First-principles data

InGaZnO4 (indium gallium zinc oxide) (P2/m, monoclinic), Ga-Li pair (Ga_Zn–Li_Zn), Ga and Zn ordered in rows, charge +1, spin 1/2, about C1 symmetry, nucleus: In with 6 O at 2.15 to 2.26 Å, 3.11 Å from the atom with the most spin
functional: HSE06
¹¹⁵In nuclear quadrupole coupling constant: 206 MHz
nuclear quadrupole coupling asymmetry η: 0.54
∫(ρ↑ − ρ↓) dV over the atom's Voronoi cell: -0.003 electrons
spin-up minus spin-down s occupation in the atom's PAW sphere: -0.001 electrons
integrated p spin density inside the atomic PAW sphere: -0.002 electrons

bixbyite indium sesquioxide, Ga-Mo pair (Ga_In–Mo_In), charge +2, spin 1/2, on the In site with 6 O at a mean 2.19 Å and the In site with 6 O at a mean 2.19 Å, about C1 symmetry, nucleus: In with 6 O at 2.15 to 2.35 Å, 3.36 Å from the atom with the most spin
functional: DD-PBE0 on HSE06 geometries
¹¹⁵In nuclear quadrupole coupling constant: 207 MHz
∫(ρ↑ − ρ↓) dV over the atom's Voronoi cell: 0.003 electrons